Computed values

r²SCAN predicts that LaHfO2N (lanthanum hafnium oxynitride) (I212121) has a gap slope with pressure of 7.4 meV/GPa, a calculated gap slope with log volume of -1.36 eV, a calculated least direct gap slope with log volume of -1.54 eV and a hydrostatic bulk modulus of 184 GPa.
r²SCAN predicts that MgGa2S4 (magnesium thiogallate) (C2/c) has a gap slope with pressure of 52.8 meV/GPa, a calculated gap slope with log volume of -2.30 eV, a calculated least direct gap slope with log volume of -2.30 eV and a hydrostatic bulk modulus of 43.5 GPa.